First-principles data

* Y3Mg7Pt4 (space group C2/m): DFT (r2SCAN) imaginary part of the interband dielectric function at 0.5 eV 88, imaginary part of the interband dielectric function at 0.75 eV 55, imaginary part of the interband dielectric function at 1 eV 41, imaginary part of the interband dielectric function at 1.25 eV 29, imaginary part of the interband dielectric function at 1.5 eV 22, imaginary part of the interband dielectric function at 2 eV 14
* Ca4SiBr4 (space group C2/m): r²SCAN+rVV10 principal component of the electric field gradient at the silicon site 0.76 ×10²¹ V/m², EFG asymmetry (Si) 0.57
* Pd3Ga7 (space group #229): DFT (r2SCAN) free-carrier plasma frequency 5.13 eV, rms band velocity at the Fermi level 9.24 ×10⁵ m/s, figure of merit ρ0λ 17.8 ×10⁻¹⁶ Ω m²
* Cs2RbSnSb2 (space group #72): r²SCAN+rVV10 R at λ = 450 nm 37 %, R at λ = 550 nm 33 %, R at λ = 633 nm 27 %, R at λ = 650 nm 27 %